First-principles data

r2SCAN predicts that PtNiV6 (Pm-3, #200) has a C11 of 399 GPa, a C12 of 109 GPa and a C44 of 86.8 GPa.
r2SCAN predicts that Ti4Gd2O11 (C2/c, #15) has a C46 of 2.9 GPa.
r2SCAN gives AlMg2Ba (Cmcm, #63) a C11 of 63.4 GPa, a C12 of 19.5 GPa, a C13 of 22.9 GPa, a C22 of 44.6 GPa, a C23 of 6.9 GPa and a C33 of 52.1 GPa.
r2SCAN predicts that Sr5Si2P (I4/mcm, #140) has a C11 of 83.5 GPa, a C12 of 16.9 GPa, a C13 of 21.0 GPa, a C33 of 52.8 GPa, a C44 of 23.0 GPa and a C66 of 31.6 GPa.
r²SCAN+rVV10 gives C10H15N3O2 (P2/c) a C11 of 21.5 GPa, a C12 of 12.2 GPa, a C13 of 12.8 GPa, a C22 of 17.5 GPa, a C23 of 10.6 GPa and a C33 of 14.6 GPa.
r²SCAN+rVV10 predicts that La4GeAs2Te (P2/m) has a C44 of 52.7 GPa, a C55 of 53.6 GPa, a C66 of 39.7 GPa, a C15 of -21.0 GPa, a C25 of 20.5 GPa and a C35 of -1.0 GPa.
r2SCAN gives Zn3CuZr (P21/m, #11) a C46 of 2.2 GPa.
r²SCAN+rVV10 gives Sb8Se9S3 (P-1, #2) a C45 of -0.2 GPa, a C46 of -0.2 GPa and a C56 of -0.7 GPa.
r2SCAN predicts that PrGaO3 (Pnma) has a C11 of 253 GPa, a C12 of 116 GPa, a C13 of 128 GPa, a C22 of 289 GPa, a C23 of 150 GPa and a C33 of 331 GPa.
r²SCAN+U gives Ni5ZrO4(BO3)2 (Pmc21) a C11 of 281 GPa, a C12 of 101 GPa, a C13 of 99.9 GPa, a C22 of 270 GPa, a C23 of 119 GPa and a C33 of 333 GPa.
r2SCAN predicts that CoFeMg2Ge2 (Ibam, #72) has a C11 of 144 GPa, a C12 of 50.1 GPa, a C13 of 34.0 GPa, a C22 of 154 GPa, a C23 of 55.4 GPa and a C33 of 164 GPa.
r2SCAN predicts that PdCuS2 (Pmna, #53) has a C44 of 52.8 GPa, a C55 of 5.1 GPa and a C66 of 3.4 GPa.